First-principles data

compound  symmetry  case  theory  remark  result  measured
CaLaMgTaO6  Pc, No. 7  -  r2SCAN meta-GGA  -  net magnetic moment 0.00 μB/atom  -
Mg4RhAg3  P4/mmm, No. 123  -  r2SCAN+rVV10  -  formation energy -0.28 eV/atom  -
CClF3  Cmc21, No. 36  -  HSE06 hybrid DFT  -  calculated least direct gap 8.40 eV  -
V12Ga3Ge  Pmmm, No. 47  (103) facet  r2SCAN meta-GGA  -  surface energy 2.34 J/m2  -
Hf4Al3  P6/mmm, No. 191  -  r2SCAN meta-GGA  -  volume 19.1 Å³/atom  -
Pd2Ag  I4/mmm, No. 139  -  r2SCAN meta-GGA  -  shear modulus 51 GPa; Young's modulus 139 GPa  -
Mg2In2S5  P-3m1, No. 164  (0001) facet  r2SCAN+rVV10  -  semilocal ionisation energy 5.99 eV; semilocal electron affinity 4.43 eV  -
perovskite LaLuO3  -  -  r2SCAN meta-GGA  -  formation energy -3.78 eV/atom  -
rock-salt KF  -  -  DD-r2SCANH  -  calculated band gap 12.27 eV  band gap = 11.0 eV (NaCl structure, approximate value)
InSn4Bi  C2/m, No. 12  -  r2SCAN meta-GGA  -  formation energy 0.19 eV/atom  -
UZrN2  R-3m, No. 166  -  r2SCAN meta-GGA  -  lowest plasma frequency of any direction 4.28 eV; highest plasma frequency of any direction 4.32 eV; plasma frequency along a 4.32 eV; plasma frequency along b 4.32 eV; plasma frequency along c 4.28 eV; root-mean-square Fermi velocity 5.13 10⁵ m/s  -
HoIr  Pm-3m, No. 221  -  r2SCAN meta-GGA  -  formation energy -0.97 eV/atom  formation enthalpy = -161 kJ/mol (298 K, high temperature calorimetry)
Tm6NpO12  R-3, No. 148  -  r2SCAN meta-GGA  -  bulk modulus 160 GPa  -
Ho2AlSi2  Immm, No. 71  (121) facet  r2SCAN meta-GGA  -  surface energy 1.25 J/m2  -
Ta4GaSi  P4/mcc  (112) surface  r2SCAN meta-GGA  -  adsorption energy of H by r2SCAN -1.16 eV; adsorption energy of N by r2SCAN -2.01 eV; adsorption energy of H less that of N by r2SCAN 0.84 eV  -
Mg2Zr3TiC2  P3m1  (0001) surface  RPBE  -  adsorption energy of H by RPBE -1.22 eV; adsorption energy of OH by RPBE -2.45 eV; adsorption energy of H less that of OH by RPBE 1.23 eV  -
LiCu7Ga8O16  C2/m, No. 12  -  r2SCANh  -  volume 10.8 Å³/atom  -
LiNiSbO4  Imma, No. 74  -  HSE06 hybrid DFT  -  formation energy -1.66 eV/atom  -
MgHgSe2  Pmn21, No. 31  -  HSE06 hybrid DFT  -  calculated least direct gap 1.32 eV  -
CuTiF6  P-1, No. 2  (111) facet  r2SCAN+rVV10  -  surface energy 0.37 J/m2  -
Cu7Ge  Pmmn, No. 59  -  r2SCAN meta-GGA  -  formation energy 0.01 eV/atom  -
Ti8CoOs3  P4/mmm, No. 123  -  r2SCAN meta-GGA  -  elongation of the equilibrium shape 1; flatness of the equilibrium shape 1.1; share of the equilibrium shape on its main form of face 40 %; mean surface energy of the equilibrium shape 2.281 J/m²; formation energy of a 5 nm particle -0.176 eV per atom; sphericity of the equilibrium shape 0.93  -
ZrW2O8  C2/m, No. 12  -  r2SCAN meta-GGA  relaxed again to a c axis 8% longer than its try's  electronic permittivity 3.76; lowest optical vibration at Γ 43 cm⁻¹  -
Pd4S  P-421c, No. 114  -  OFR2  -  volume 14.6 Å³/atom  -